DFT results

At the OFR2 level, Hf₂TiWNi₂Si₆ in Cm, no. 8 (remark: doubtful: it includes the strain energy of another functional's geometry) shows a ΔH_mix relative to HfTiNiSi₃ (Amm2) and HfWNiSi₃ (Amm2) of -8.818 meV atom⁻¹.